SnZrV2Se8 (space group P2/m, no. 10), external pressure of 1 GPa | rev-vdW-DF2 | V/N 22.3 Å³/atom